Formula; Space group; experiment; Functional; Calculated band gap [eV]
CsAgMoS4; I-4; -; HSE06; 2.29
BiAlO3; Pcca; -; G0W0 with spin-orbit coupling; 3.87
Ti5CrIn2; I4/mcm; -; r²SCAN; 0.00
BaNb2Ni; P4bm; -; r²SCAN; 0.00
In2GeO2; P-421m; -; r²SCAN; 1.33
Ca2Sb2O7; Imma; band gap = 3.6 eV (powder); r²SCAN; 2.73
La3GdRuI5; P1; -; r²SCAN; 0.16
CuFeHf2O6; P-31m; -; r²SCAN+U; 0.08
Cr2Cd2C; P-3m1; -; r²SCAN; 0.00
Pd4Te3; I-43d; -; r²SCAN; 0.00
Zn3O2Se; Pca21; -; r²SCAN+rVV10; 0.94
gallium(I) oxide; Pc; -; r²SCAN; 0.00
LiBeSb; F-43m; -; r²SCAN; 1.10
YAg3PdO4; Cmce; -; HSE06; 1.41
RbAgPdSe2; P21/m; -; DD-r²SCANH with spin-orbit coupling; 0.86
MgFe2RuO6; R3; -; r²SCAN; 0.19
tetragonal sodium tetrahydroborate; P42/nmc; -; HSE06; 7.62
Na3CoO(CO3)2; P1; -; r²SCAN+U; 1.04
P2O2Te; Cmce; -; r²SCAN+rVV10; 0.00
CuZnGaS3; I212121; -; HSE06; 2.31
magnesium cyanamide; P63/mmc; -; HSE06; 4.94
BaPdSc2O6; P21/c; -; r²SCAN+rVV10; 1.72
TiIBr; P3m1; -; HSE06; 2.47
CaCeBiAuO6; Pm; -; r²SCAN; 1.13
AlCr4SiS8; P21; -; r²SCAN+U; 0.00
InSb-IV; Cmcm; InSb (zincblende, F-43m): band gap = 0.18 eV (298 K); r²SCAN+rVV10; 0.00
copper magnesium tin sulfide; Pm; Cu2MgSnS4 (I-42m): band gap = 1.6 eV; HSE06; 0.18
LiAg4Fe3F14; R-3m; -; HSE06; 2.17
BaAgP; P-6m2; -; HSEsol; 0.59
Mn2TcO6; P-31m; -; HSE06; 2.15
TeS7; P212121; -; HSE06; 2.57
CuSO4·3H2O; Cc; -; HSE06; 4.31